Simulation summary

At the PBE+D3(BJ) level, CdTeMoO6 (P-42_1m) (+1.2% biaxial strain in the (001) plane) shows a ΔE vs. the undeformed cell of 1.860 meV/atom and an average in-plane stress (tensile positive) of 1.950 GPa. At the PBE+D3(BJ) level, MoW2NbSe8 (Pmm2) (-2.4% uniaxial strain along [001]) shows a ΔE vs. the undeformed cell of 6.714 meV/atom and a σ_uniaxial (tensile > 0) of -4.476 GPa. According to PBEsol, Zn2Sn3O8 (P63mc) (-2% biaxial strain in the (0001) plane) has a ΔE vs. the undeformed cell of 10.24 meV/atom and an average in-plane stress (tensile positive) of -6.603 GPa. At the SevenNet-l3i5 (machine-learned potential) level, HfZrSe4 (P21/m) (-2% uniaxial strain along [100]) shows a ΔE vs. the undeformed cell of 1.794 meV/atom and a σ_uniaxial (tensile > 0) of -1.215 GPa.